Simulation summary

| formula | symmetry | system | method | remark | substitution energy E<sub>sub</sub> [eV] |
|---|---|---|---|---|---|
| RaB<sub>2</sub>SnO<sub>6</sub> | #148 | oxygen-site nitrogen (N<sub>O</sub>), 1 in every 18 substituted | HSE | - | 4.88 |
| SiO2 | C2/m | Al substituting for Si (site 2 of 3), 1 in 12 | r2SCAN+D4 | doubtful: it includes the strain energy of another functional's geometry | 2.84 |
| germanium disulfide | #7 | germanium-site silicon (Si<sub>Ge</sub>) (site 5 of 6), 1 in every 12 substituted | LDA | doubtful: it includes the strain energy of another functional's geometry | -0.98 |
| L12 TiAl3 | Pm-3m | Hg substituting for Al, 1 in 24 | rVV10 | doubtful: it includes the strain energy of another functional's geometry | 0.87 |
| Cd3Zn2S3Te2 | Cm | Hg substituting for Cd (site 2 of 3), 1 in 9 | r2SCAN-L | doubtful: it includes the strain energy of another functional's geometry | 1.14 |
| W<sub>2</sub>SSe<sub>3</sub> | #25 | selenium-site phosphorus (P<sub>Se</sub>) (site 1 of 3), 1 in every 12 substituted | HSE06+D3(BJ) | doubtful: it includes the strain energy of another functional's geometry | 1.51 |
| Zr<sub>4</sub>InN<sub>3</sub> | #194 | nitrogen-site carbon (C<sub>N</sub>) (site 2 of 2), 1 in every 18 substituted | HSE | - | 1.17 |
| B20 NiSi | P213 | Nb substituting for Si, 1 in 16 | r²SCAN | - | 0.03 |
| Hf<sub>5</sub>FeSb<sub>2</sub> | #15 | iron-site molybdenum (Mo<sub>Fe</sub>), 1 in every 4 substituted | r2SCAN+rVV10 | doubtful: it includes the strain energy of another functional's geometry | 0.37 |
| PdNiGe | P4/nmm | Bi substituting for Pd, 1 in 8 | r²SCAN | - | 3.80 |
| CaV<sub>2</sub>O<sub>5</sub> | #11 | oxygen-site phosphorus (P<sub>O</sub>) (next to 3 V), 1 in every 20 substituted | MS-B86bl | doubtful: it includes the strain energy of another functional's geometry | 5.95 |
| α-tellurium dioxide | #92 | tellurium-site phosphorus (P<sub>Te</sub>), 1 in every 8 substituted | r²SCAN | - | -2.13 |